Simulation summary

Calculations on anatase TiO2 with 4 Hf for Ti in 8 formula units (one quasi-random cell, stress-free, space group P21) with r²SCAN+rVV10 (remark: not checked against measurements) yield an effective co-ordination number of titanium of 5.9, a maximum deviation of titanium from its ideal crystallographic position of 0.11 Å and a maximum deviation of oxygen from its ideal crystallographic position of 0.16 Å.

With r²SCAN+rVV10, we obtain for Ti-doped antipolar orthorhombic Pbca ZrO2 with 6.25% of the cation sites occupied by Ti (clamped to the polar phase's (001) plane at -3% biaxial strain, in its own lowest orientation, one quasi-random Zr30Ti2O64 cell) an ECN(Ti) of 6.4, a mean bond length around Ti of 2.039 Å, an ECN(Zr) of 6.8, a mean bond length around Zr of 2.141 Å, an ECN(O) of 3.4 and a mean bond length around O of 2.130 Å.

With r²SCAN+rVV10, we obtain for Ruddlesden-Popper Sr5Ti4O13 ((001) film at +3% biaxial strain, space group Cmc21) (remark: not checked against measurements) an effective co-ordination number of titanium of 5.4, a maximum deviation of titanium from its ideal crystallographic position of 0.19 Å and a maximum deviation of oxygen from its ideal crystallographic position of 0.15 Å.

With r²SCAN+rVV10, we obtain for the perovskite modification of PbTiO3 ((001) film at +2% biaxial strain, space group Amm2) (remark: not checked against measurements) an effective co-ordination number of titanium of 4.6, a maximum deviation of titanium from its ideal crystallographic position of 0.31 Å and a maximum deviation of oxygen from its ideal crystallographic position of 0.03 Å.

Calculations on Ruddlesden-Popper-type Ca2TiO4 ((001) film at -2% biaxial strain, space group Pbca) with r²SCAN+rVV10 (remark: not checked against measurements) yield an effective co-ordination number of titanium of 5.9, a maximum deviation of titanium from its ideal crystallographic position of 0.00 Å and a maximum deviation of oxygen from its ideal crystallographic position of 0.42 Å.

Calculations on Ti-substituted ZrO2 with the tetragonal P42/nmc structure and an Ti cation fraction of 12.5% (clamped to the polar phase's (001) plane at +2% biaxial strain, in its own lowest orientation, one quasi-random Zr28Ti4O64 cell) with r²SCAN+rVV10 (remark: the tetragonal cell is distorted, and is tetragonal only on average) yield an ECN(Ti) of 4.6, a mean bond length around Ti of 1.912 Å, an ECN(Zr) of 6.1, a mean bond length around Zr of 2.132 Å, an ECN(O) of 2.9 and a mean bond length around O of 2.097 Å.

With r²SCAN+rVV10, we obtain for Ti-doped antipolar orthorhombic Pbca Hf0.5Zr0.5O2 with 3.12% of the cation sites occupied by Ti (stress-free, one quasi-random Zr16Hf15TiO64 cell) an ECN(Ti) of 6.4, a mean bond length around Ti of 2.043 Å, an ECN(Hf) of 6.9, a mean bond length around Hf of 2.135 Å, an ECN(Zr) of 6.8 and a mean bond length around Zr of 2.147 Å.

With r²SCAN+rVV10, we obtain for Ti-substituted Hf0.5Zr0.5O2 with the tetragonal P42/nmc structure and an Ti cation fraction of 6.25% (clamped to the polar phase's (111) plane at +3% biaxial strain, in its own lowest orientation, one quasi-random Hf15Zr15Ti2O64 cell) (remark: the tetragonal cell is distorted, and is tetragonal only on average) an ECN(Ti) of 5.1, a mean bond length around Ti of 1.939 Å, an ECN(Hf) of 6.3, a mean bond length around Hf of 2.114 Å, an ECN(Zr) of 6.4 and a mean bond length around Zr of 2.147 Å.

Calculations on (La, Ti)-codoped Hf0.5Zr0.5O2 in the antipolar Pbca structure (12.5% and 6.25% cation substitution, respectively, with compensating vacancies at 3.12% of O sites) (stress-free, one quasi-random Hf13Zr13La4Ti2O62 cell) with r²SCAN+rVV10 yield an ECN(Ti) of 4.8, a mean bond length around Ti of 1.938 Å, an ECN(O) of 3.2 and a mean bond length around O of 2.128 Å.

Calculations on Zr-doped CaTiO3 perovskite (4 Zr replacing Ti per 8 f.u.) (one quasi-random cell, stress-free, space group P1) with r²SCAN+rVV10 (remark: not checked against measurements) yield an effective co-ordination number of titanium of 5.4, a maximum deviation of titanium from its ideal crystallographic position of 0.16 Å, a mean bond distance around Zr of 2.079 Å, a minimum first-shell bond length R_min of Zr of 2.047 Å, an effective co-ordination number of zirconium of 6 and a maximum deviation of zirconium from its ideal crystallographic position of 0.03 Å.

With r²SCAN+rVV10, we obtain for a perovskite SrTiO3 supercell of 8 formula units with 1 Ti replaced by In and another 1 by Ta (lowest arrangement found, stress-free, space group P1) (remark: not checked against measurements; functionals give different space groups) an effective co-ordination number of titanium of 5.7, a maximum deviation of titanium from its ideal crystallographic position of 0.13 Å, a mean bond distance around Ta of 1.973 Å, a minimum first-shell bond length R_min of Ta of 1.925 Å, an effective co-ordination number of tantalum of 5.9 and a maximum deviation of tantalum from its ideal crystallographic position of 0.02 Å.

With r²SCAN+rVV10, we obtain for (Ge, Ti)-codoped t-Hf0.5Zr0.5O2 (P42/nmc) with dopants on 3.12% and 3.12% of cation sites, respectively (stress-free, one quasi-random Hf15Zr15GeTiO64 cell) an ECN(Ti) of 4.6, a mean bond length around Ti of 1.915 Å, an ECN(O) of 3.1 and a mean bond length around O of 2.107 Å.